{"compound": "[In(H₂O)₆]³⁺(aq) + F⁻(aq) ⇌ [InF(H₂O)₅]²⁺(aq) + H₂O", "method": "DLPNO-CCSD(T)/CBS//B3LYP-D4 plus ωB97M-V/SMD solvation with no outer waters", "remark": "the same calculation in ωB97M-V/SMD missed its lab check; the method's mean absolute error on like measurements is 9.5 log units", "log10 of the complex formation constant at 25 °C": 23.0}
{"compound": "complex-formation step [Au(H₂O)₂]⁺ + C₂H₄NO₂⁻ → [Au(C₂H₄NO₂)(H₂O)] + H₂O in aqueous medium", "system": "ligand, in any protonation state: glycinate", "method": "r²SCAN-D4/SMD//B3LYP-D4 with no outer waters", "remark": "the same calculation in ωB97M-V/SMD missed its lab check; the method's mean absolute error on like measurements is 8.8 log units", "log10 of the complex formation constant at 25 °C": 17.3}
{"compound": "aqueous complexation reaction [Cr(H₂O)₆]³⁺ + SO₄²⁻ = [Cr(SO₄)(H₂O)₅]⁺ + H₂O", "system": "ligand, in any protonation state: sulfate", "method": "r²SCAN-D4/SMD//B3LYP-D4 with no outer waters", "remark": "the same calculation in ωB97M-V/SMD missed its lab check; the method's mean absolute error on like measurements is 8.8 log units", "log10 of the complex formation constant at 25 °C": 21.2}
{"compound": "[Pb(NH₂OH)(H₂O)₅]²⁺ + NH₂OH ⇌ [Pb(NH₂OH)₂(H₂O)₄]²⁺ + H₂O in water", "system": "ligand, in any protonation state: hydroxylamine", "method": "r²SCAN-D4/SMD//B3LYP-D4 with 12 explicit outer waters", "remark": "the same calculation in ωB97M-V/SMD missed its lab check; the method's mean absolute error on like measurements is 1.9 log units", "log10 of the complex formation constant at 25 °C": 0.7}
{"compound": "C₂H₂N₃⁻ binding to [Cu(H₂O)₄]⁺ in water to give [Cu(C₂H₃N₃)(OH)] with release of 3 H₂O", "system": "ligand, in any protonation state: 1,2,4-triazole", "method": "PBE0-D3(BJ)/SMD//B3LYP-D4 with no outer waters", "remark": "the same calculation in ωB97M-V/SMD missed its lab check; the method's mean absolute error on like measurements is 8.8 log units", "log10 of the complex formation constant at 25 °C": 14.7}
{"compound": "aqueous complexation reaction [In(H₂O)₆]³⁺ + C₃H₃N₂⁻ = [In(C₃H₄N₂)(OH)(H₂O)₄]²⁺ + H₂O", "system": "ligand, in any protonation state: imidazole", "method": "r²SCAN-D4/SMD//B3LYP-D4 with 12 explicit outer waters", "remark": "the same calculation in ωB97M-V/SMD missed its lab check; the method's mean absolute error on like measurements is 1.9 log units", "log10 of the complex formation constant at 25 °C": 15.8}
{"compound": "formation of [Pd(C₃H₄N₂)(OH)(H₂O)₂]⁺ from [Pd(H₂O)₄]²⁺ and C₃H₃N₂⁻ with release of H₂O in aqueous solution", "system": "ligand, in any protonation state: pyrazole", "method": "ωB97M-V/C-PCM//B3LYP-D4 with no outer waters", "remark": "the same calculation in ωB97M-V/SMD missed its lab check", "log10 of the complex formation constant at 25 °C": 36.9}
{"compound": "the aqueous equilibrium [PbF(H2O)3]⁺ + F⁻ ⇌ [PbF2(H2O)] + 2 H2O", "method": "r²SCAN-D4/SMD//B3LYP-D4 with no outer waters", "remark": "the same calculation in ωB97M-V/SMD missed its lab check; the method's mean absolute error on like measurements is 8.8 log units", "log10 of the complex formation constant at 25 °C": 15.3}
{"compound": "[Co(H₂O)₆]²⁺ + NO₂⁻ = [Co(NO₂)(H₂O)₄]⁺ + 2 H₂O (aqueous)", "system": "ligand, in any protonation state: nitrite", "method": "ωB97M-V/SMD//B3LYP-D4 with no outer waters", "remark": "this method missed its lab check; the method's mean absolute error on like measurements is 8.1 log units", "log10 of the complex formation constant at 25 °C": 4.6, "standard Gibbs free energy of reaction at 25 °C [kJ/mol]": -26.5}
{"compound": "ligand substitution reaction [Ga(NH₃)₅(H₂O)]³⁺ + NH₃ → [Ga(NH₃)₆]³⁺ + H₂O in water", "method": "PBE0-D3(BJ)/SMD//B3LYP-D4 with no outer waters", "remark": "the same calculation in ωB97M-V/SMD missed its lab check; the method's mean absolute error on like measurements is 8.8 log units", "log10 of the complex formation constant at 25 °C": 4.9}
{"compound": "formation of [Ga(NO₃)₂(H₂O)₄]⁺ from [Ga(NO₃)(H₂O)₅]²⁺ and NO₃⁻ with release of H₂O in aqueous solution", "system": "ligand, in any protonation state: nitrate", "method": "r²SCAN-D4/SMD//B3LYP-D4 with 12 explicit outer waters", "remark": "the same calculation in ωB97M-V/SMD missed its lab check; the method's mean absolute error on like measurements is 1.9 log units", "log10 of the complex formation constant at 25 °C": 0.9}
{"compound": "formation of [Cu(H₂NSO₃)(H₂O)₅]⁺ from [Cu(H₂O)₆]²⁺ and H₂NSO₃⁻ with release of H₂O in aqueous solution", "system": "ligand, in any protonation state: sulfamate", "method": "ωB97M-V/C-PCM//B3LYP-D4 with no outer waters", "remark": "the same calculation in ωB97M-V/SMD missed its lab check", "log10 of the complex formation constant at 25 °C": 6.5}